With DFT (PBEsol), we obtain for Sr3TiSn2O9 in P-3m1 a formation energy per atom of -2.6 eV/atom.